First-principles data

Formula & Case & Method & Remark & Calculated mean energy of the majority-spin Ge p level in the gap above the valence band edge [eV] & Calculated onset of the majority-spin Ge p-derived gap state above the VBM [eV] & Calculated upper edge of the majority-spin germanium p level in the band gap above the valence-band maximum [eV] & Majority-spin Ge p gap-state occupancy [%] & Ge weight of the majority-spin Ge p gap level [%] \\
\hline
cubic BN (F-43m) doped with Ge on 6.25% of the N sites (5.3×10²¹ cm⁻³) & ordered doping, neutral -43m-symmetry centers, lattice parameters constrained to undoped r2SCAN values, excluding spin-orbit coupling & LAK on r2SCAN geometries & not checked against measurements; another form is close in energy, and other methods may prefer it; its carriers are neither clearly free nor bound; the valence band edge is ill-defined & 1.49 & 1.09 & 1.98 & 100 & 35 \\